First-principles data

Formula & Symmetry & System & Functional & Separation of the beryllium–arsenic neighbours most extended by the load when sheared to 0% strain [Å] & Separation of the beryllium–arsenic neighbours most extended by the load when sheared to 1.4% strain [Å] & Separation of the beryllium–arsenic neighbours most extended by the load when sheared to 3.5% strain [Å] & Separation of the beryllium–arsenic neighbours most extended by the load when sheared to 7% strain [Å] & Separation of the beryllium–arsenic neighbours most extended by the load when sheared to 10.5% strain [Å] & Separation of the beryllium–arsenic neighbours most extended by the load when sheared to 14% strain [Å] \\
\hline
gallium(III) arsenide & F$\bar{4}$3m & ordered alloy formed by replacing 1 out of every 8 Ga atoms with Be, F$\bar{4}$3m Ga$_{7}$BeAs$_{8}$ cell, zero net charge, (111)[11$\bar{2}$] shear deformation with all other strains free to relax & r2SCAN meta-GGA & 2.295 & 2.295 & 2.297 & 2.303 & 2.310 & 2.320 \\